DFT results

formula & space group & functional & near-Fermi-level density of states (DOS, window half-width ≈ 0.2 eV) [states/eV per atom] \\
\hline
IrRhMo$_{4}$WTa & Pmm2 & DFT-PBEsol & 1.135 \\